DFT results

intermetallic Li2HfPt2Au(111) slab [P4/mmm] by DFT-r2SCAN => work function Φ 3.8 eV
Hf4AsN4Br2(0001) slab [P63/mmc] by r2SCAN+D4 => work function Φ 5.7 eV
intermetallic Sc2Tc3Ru(11-20) slab [P63/mmc] by DFT-r2SCAN => work function Φ 4.1 eV
lithium iridium oxide (LiIr3O8) [C2/m], (201) facet by DFT-r2SCAN => work function Φ 6.6 eV
neodymium bismuth oxide (Nd2BiO2) [P-3m1], (01-12) facet by r2SCAN+rVV10 => work function Φ 3.6 eV
zinc palladium gold oxide (Zn2PdAuO4) [P2/m], (20-1) facet by DFT-r2SCAN => work function Φ 5.3 eV
WTc3 [P63/mmc], (10-10) surface by DFT-r2SCAN => work function Φ 4.5 eV
intermetallic ZrNb8(01-12) slab [R-3] by DFT-r2SCAN => work function Φ 4.0 eV
intermetallic MnRuSn(013) slab [Pnma] by DFT-r2SCAN => work function Φ 4.5 eV
intermetallic HfZnGa2(111) slab [P4/mmm] by DFT-r2SCAN => work function Φ 4.5 eV
sodium palladium phosphide (Na2Pd5P3) [C2/c], (021) facet by DFT-r2SCAN => work function Φ 3.4 eV
lithium iron rhodium silicide (LiFeRhSi3) [P-3m1], (0001) facet by DFT-r2SCAN => work function Φ 2.8 eV